Calculated properties

crystal & symmetry & case & theory & result \\
\hline
tetragonal PbSbNO$_2$ & No. 123 & - & r²SCAN & N(E) within ~0.2 eV of E$_F$ 0.092 states/eV per atom \\
tetragonal TaIr$_3$Al$_2$ & No. 123 & pressure: 20 GPa & r²SCAN & N(E) within ~0.2 eV of E$_F$ 0.237 states/eV per atom \\
rock-salt ZnS & - & - & DFT-LDA & N(E) within ~0.2 eV of E$_F$ 0.251 states/eV per atom; mean Fermi speed 3.922 10⁵ m/s \\
trigonal PbGeSi & No. 164 & +1.2% (0001) biaxial strain & HSE & N(E) within ~0.2 eV of E$_F$ 0.408 states/eV per atom; average in-plane stress (σ$_{xx}$ + σ$_{yy}$)/2 (tensile > 0) 0.587 GPa \\